Simulation summary

PBEsol gives a neutral H interstitial in Ti2Si3 in Fmmm (30-atom cell) an average DOS within approximately ±0.4 eV of the Fermi level of 0.351 states/eV per atom. HSE06 gives a neutral B interstitial in Ti3NbRu4 in P4/mmm (32-atom cell) an average DOS within approximately ±0.4 eV of the Fermi level of 0.193 states/eV per atom. PBEsol predicts that Ta2Ru3 in I4/mmm has an average DOS within approximately ±0.4 eV of the Fermi level of 0.703 states/eV per atom. PBEsol gives a neutral Si-site vacancy (V_Si) (site 1 of 3) in La2RhNi3Si4 in P-4m2 (calculated in a cell of 30 atoms) an average DOS within approximately ±0.4 eV of the Fermi level of 0.635 states/eV per atom.